compound	symmetry	method	density ρ [g/cc]	mean nearest-neighbor separation [Å]	lattice parameter a [Å]	cell length b [Å]	lattice constant c [Å]	average distance from the V site to its 10 nearest neighbors [Å]
Ge4TiV	F222, no. 22	DFT-r2SCAN	7.127	2.588	4.925	8.507	8.660	2.741